First-principles data

AlSr3Sb3 (space group Cmce, orthorhombic) | derived from HSE06, and from the study of doping limits (r2SCAN, against HSE06's band edges) | Fermi energy range ΔE_F between the two doping limits: 1.20 eV
Zn2BeO3 (space group Cmc21) | derived from HSE06, and from the study of doping limits (r2SCAN, against HSE06's band edges) | Fermi energy range ΔE_F between the two doping limits: 4.10 eV
ordered CuIn0.5Al0.5Se2 (space group I-4, tetragonal) | derived from HSE06, and from the study of doping limits (r2SCAN+rVV10, against HSE06's band edges) | Fermi energy range ΔE_F between the two doping limits: 1.19 eV
ordered Mg0.5Hg0.5Se0.5S0.5 (space group R3m, rhombohedral) | derived from HSE06, and from the study of doping limits (r2SCAN+rVV10, against HSE06's band edges) | Fermi energy range ΔE_F between the two doping limits: 1.79 eV
K2NaGaP2 (space group Ibam) | derived from HSE06, and from the study of doping limits (r2SCAN+rVV10, against HSE06's band edges) | Fermi energy range ΔE_F between the two doping limits: 1.83 eV
Zn2HgTe3 (space group Cc, monoclinic) | derived from HSE06, and from the study of doping limits (r2SCAN+rVV10, against HSE06's band edges) | Fermi energy range ΔE_F between the two doping limits: 1.58 eV
ordered CdSn0.5Ge0.5P2 (space group I-4, tetragonal) | derived from HSE06, and from the study of doping limits (r2SCAN, against HSE06's band edges) | Fermi energy range ΔE_F between the two doping limits: 1.41 eV
La3NS3 (space group Pnma) | derived from HSE06, and from the study of doping limits (r2SCAN, against HSE06's band edges) | Fermi energy range ΔE_F between the two doping limits: 1.50 eV